Computed values

At the DFT-r2SCAN level, TiZrCN (P4/mmm) shows a lattice constant a of 3.206 Å and a lattice constant c of 4.434 Å. According to DFT-PBE, cubic MgRbF3 has a lattice constant a of 4.123 Å. According to DFT-PBE, Al-site Cd (Cd(Al)) (next to 6 Al and 6 Nb) in hexagonal AlMoNbC (No. 187) (25% Cd) has a lattice constant a of 3.099 Å, a lattice constant c of 13.81 Å, a mean distance from the doped site to its 12 nearest neighbours of 3.095 Å and a change in volume per atom of 2.620 %. When RbI (Fm-3m) is measured, a = 7.34 Å. At the DFT-PBE level, B1 RbI shows a lattice constant a of 7.485 Å. According to DFT-PBEsol, rhombohedral PbCaS2 (No. 166) has a lattice constant a of 4.073 Å and a lattice constant c of 20.24 Å. According to r²SCAN+D3(BJ), monoclinic ordered WSe1.5S0.5 (No. 8) has a lattice constant a of 13.08 Å, a lattice constant b of 3.268 Å, a lattice constant c of 5.657 Å, a density of 8.831 g/cm³, a mean distance to the nearest neighbour of 2.466 Å and a β of the conventional cell of 98.11 °. According to DFT-PBEsol, Ni-site Ag (Ag(Ni)) in half-Heusler ZnNiSb (1 in 8) has a lattice constant a of 5.916 Å, a mean distance from the doped site to its 8 nearest neighbours of 2.694 Å and a change in volume per atom of 3.132 %. At the DFT-PBEsol level, O-site F (F(O)) (4-fold site) in tetragonal TiZrSr2O6 (No. 87) (16.7% F) shows a lattice constant a of 5.662 Å, a lattice constant c of 8.151 Å, a mean distance from the doped site to its 2 nearest neighbours of 2.191 Å and a change in volume per atom of 2.705 %. According to DFT-PBE, Si-site Ga (Ga(Si)) in cubic HfSiO4 (No. 216) (1 in 4) has a lattice constant a of 8.362 Å, a mean distance from the doped site to its 4 nearest neighbours of 1.828 Å and a change in volume per atom of 4.329 %. According to DFT-PBEsol, rhombohedral NbTiC2 (No. 166) has a lattice constant a of 3.097 Å and a lattice constant c of 15.13 Å. According to DFT-PBE, Mg7SeTe6 (R-3m) has a lattice constant a of 4.179 Å and a lattice constant c of 71.60 Å. At the rev-vdW-DF2 level, Bi-site Pb (Pb(Bi)) in rhombohedral BiSnSbTe4 (No. 160) (1 in 4) shows a lattice constant a of 4.387 Å, a lattice constant c of 41.74 Å, a mean distance from the doped site to its 6 nearest neighbours of 3.219 Å and a change in volume per atom of -0.680 %. According to DFT-PBEsol, a two-dimensional (2D) nanosheet of PtSnTeSSe2 has a lattice constant a of 3.785 Å, a lattice constant b of 6.544 Å and a height between the outermost atoms of 3.021 Å. According to DFT-PBEsol, a (101) film of Hg (about 12 Å thick) has a lattice constant a of 3.792 Å, a lattice constant b of 5.043 Å, a mean distance to the nearest neighbour of 3.155 Å and a height between the outermost atoms of 10.27 Å. According to DFT-PBE, monoclinic Ni4Fe3 (No. 12) has a lattice constant a of 10.79 Å, a lattice constant b of 2.527 Å, a lattice constant c of 6.186 Å, a density of 8.446 g/cm³, a mean distance to the nearest neighbour of 2.485 Å and a β of the conventional cell of 110.3 °. At the DFT-PBEsol level, Cl substituting for O (next to 2 W) in WReO6 (P4/mmm) (4.17% Cl) shows a lattice constant a of 5.324 Å, a lattice constant c of 3.840 Å, a mean distance from the doped site to its 2 nearest neighbours of 2.376 Å and a change in volume per atom of 0.183 %.